With DFT-PBEsol, we obtain for monoclinic CdBiS2I (C2/m, #12) a m_h* (harmonic average over directions) of 0.847 m₀. With r2SCAN+D3(BJ), we obtain for monoclinic Bi2InSbTe6 (Pm, #6) (remark: doubtful) a m_h* (harmonic average over directions) of 0.232 m₀. Calculations on a freestanding sheet of monoclinic PbGeAs2 (Cm, #8) (1 layer) with PBE+D3(BJ) yield a m_h* (harmonic average over directions) of 0.309 m₀. Calculations on triclinic SnGe2S2O4 (P1, #1) with DFT-PBEsol (remark: doubtful) yield a m_h* (harmonic average over directions) of 2.614 m₀. With DFT-PBE, we obtain for a sheet of WMoO6 (Pmn21) (2 layers) a m_h* (harmonic average over directions) of 1.198 m₀. With DFT-PBE, we obtain for Al5As2PSb2 (C2) a m_h* (harmonic average over directions) of 0.250 m₀ and an alloy formation enthalpy from the C2 parent compounds Al5As3Sb2 and Al5P3Sb2 of 0.776 meV per atom. Calculations on Cd6TeS3Se2 (Cm) with PBE+D3(BJ) (remark: doubtful) yield a m_h* (harmonic average over directions) of 0.250 m₀. Calculations on a sheet of Bi2InSbS2Te4 (Pm) (2 layers) with DFT (LDA) (remark: doubtful) yield a m_h* (harmonic average over directions) of 0.373 m₀. Calculations on trigonal In5GaP6 (P31m, #157) with DFT-PBE yield a m_h* (harmonic average over directions) of 0.145 m₀, an arithmetic mean of the Voigt and Reuss shear moduli of 33.30 GPa, a Hill Young's modulus E_H of 84.66 GPa, a maximum phonon frequency at Γ (simulation cell) of 331.1 1/cm, an alloy formation enthalpy from the P63mc parent compounds GaP and InP of 7.126 meV per atom and a Poisson's ratio ν_H in the Hill approximation of 0.271. Calculations on BaSr3O2I4 (Cm) with DFT-PBE (remark: doubtful) yield a m_h* (harmonic average over directions) of 1.141 m₀. Calculations on monoclinic HgZn5Te6 (Cm, #8) with PBEsol+D3 yield a m_h* (harmonic average over directions) of 0.157 m₀. With r2SCAN+D3(BJ)-ATM, we obtain for monoclinic ordered Cd0.5Mg0.5Cl2 (C2/m, #12) a m_h* (harmonic average over directions) of 1.510 m₀. Calculations on a sheet of 3R-MoS2 (R3m) (4 layers) with DFT (LDA) yield a m_h* (harmonic average over directions) of 0.695 m₀. Calculations on orthorhombic ordered CsPbI0.5Cl1.5Br (Fmmm, #69) with PBE+D3 yield a m_h* (harmonic average over directions) of 0.163 m₀ and a maximum phonon frequency at Γ (simulation cell) of 229.6 1/cm. Calculations on trigonal S (sulfur) (P3121, #152) with DFT (LDA) (remark: doubtful: it relaxed to a cell whose proportions differ from the given one's by over 8%) yield a m_h* (harmonic average over directions) of 0.553 m₀. Calculations on ZrMoTeO8 (P3m1) with DFT-PBE (remark: doubtful) yield a m_h* (harmonic average over directions) of 4.579 m₀. Calculations on monoclinic In4Ga2P3As3 (Cm, #8) with DFT-r2SCAN yield a m_h* (harmonic average over directions) of 0.120 m₀. With r2SCAN+rVV10, we obtain for a freestanding sheet of monoclinic MoSeTe (Cm, #8) (2 layers) (remark: doubtful) a m_h* (harmonic average over directions) of 0.754 m₀. With DFT-PBEsol, we obtain for monoclinic ordered Ga0.6Al0.4P0.2Sb0.4As0.4 (Cm, #8) a m_h* (harmonic average over directions) of 0.265 m₀. With revPBE, we obtain for hexagonal Mg2PCl (P-6m2, #187) a m_h* (harmonic average over directions) of 0.675 m₀. With DFT (LDA), we obtain for monoclinic NaH3SeO5 (Cc, #9) (remark: doubtful) a m_h* (harmonic average over directions) of 6.202 m₀. With PBE+D3(BJ), we obtain for SnO (Pmn21) a m_h* (harmonic average over directions) of 0.854 m₀. With PBE+D3(BJ), we obtain for trigonal ZrTe2O8 (P-3m1, #164) (remark: doubtful) a m_h* (harmonic average over directions) of 3.673 m₀. With PBE+D3(BJ), we obtain for a sheet of CdCl2 (P-4m2) (5 layers) a m_h* (harmonic average over directions) of 1.155 m₀.